reaction of [Au(H₂O)₂]⁺ with NH₂OH in water to give [Au(NH₂OH)(H₂O)]⁺ and H₂O, ligand, in any protonation state: hydroxylamine; DLPNO-CCSD(T)/CBS//B3LYP-D4 plus ωB97M-V/SMD solvation with no outer waters (remark: the same calculation in ωB97M-V/SMD missed its lab check; the method's mean absolute error on like measurements is 9.5 log units); log10 of the binding constant at 25 °C 11.6
gaseous VO2(OH), name: hydroxodioxovanadium; ωB97X-D3(BJ); Hirshfeld charge on the V atom 0.81 e; Hirshfeld charge on each lone O on the central V -0.33 e; Hirshfeld charge on the hydroxo ligand -0.15 e